Simulation summary

crystal	case	theory	closest approach of the molecule's Cl to any surface Ru atom [Å]	closest approach of the molecule's Hf to any surface Ru atom [Å]	height of the precursor Hf atom above the topmost heavy atom of the undisturbed layer [Å]	net QTAIM (Bader) charge of the adsorbed species [e]
bare Ru(0001) surface	HfCl4 adsorbed on a full inhibitor layer of trichloro(propyl)silane (bound by Si(nPr)Cl3 → SiC3H7Cl* + 2 Cl*; 1.3 per nm²), less one molecule per cell,, 1.57 nm² supercell	r2SCAN+rVV10	2.47	2.52	-1.2	-0.35